Computed values

LiGaI$_{3}$ (P2$_{1}$/m) by r²SCAN -> r2SCAN gap without SOC 2.73 eV
ordered Ba$_{0.5}$Sr$_{0.5}$ZnOTe (P3m1) by r²SCAN -> r2SCAN gap without SOC 2.54 eV
Ce₂NaRb₃Se₆ (C2/m) by r²SCAN -> r2SCAN gap without SOC 1.26 eV
C9H6N2O (P-1) by r²SCAN -> r2SCAN gap without SOC 3.47 eV
NaHF$_{2}$ (R-3m) by r²SCAN -> r2SCAN gap without SOC 7.81 eV
K$_{4}$SrU$_{3}$O$_{12}$ (Im-3m) by r²SCAN -> r2SCAN gap without SOC 2.34 eV
C$_{14}$H$_{11}$F$_{2}$N$_{3}$S (P-1) by r²SCAN -> r2SCAN gap without SOC 3.51 eV
Ag$_{2}$Al$_{2}$GeO$_{6}$ (C2/m) by r²SCAN -> r2SCAN gap without SOC 1.97 eV
K$_{2}$Hg$_{2}$TeO$_{6}$ (C2/m) by r²SCAN -> r2SCAN gap without SOC 1.02 eV
Ra(IO$_{3}$)$_{2}$ (C2/c) by r²SCAN -> r2SCAN gap without SOC 4.19 eV
RbKSiSe$_{3}$ (C2/m) by r²SCAN -> r2SCAN gap without SOC 2.33 eV
Cs$_{2}$NaAlH$_{6}$ (R-3m) by r²SCAN -> r2SCAN gap without SOC 3.12 eV
CsKNaH$_{3}$ (P2$_{1}$/m) by r²SCAN -> r2SCAN gap without SOC 3.31 eV
RbPtPaTe$_{3}$ (Cmcm) by r²SCAN -> r2SCAN gap without SOC 0.35 eV
Tc2O5F4 (P21/c) by r²SCAN -> r2SCAN gap without SOC 2.40 eV
RbKS2 (P-62m) by r²SCAN -> r2SCAN gap without SOC 1.87 eV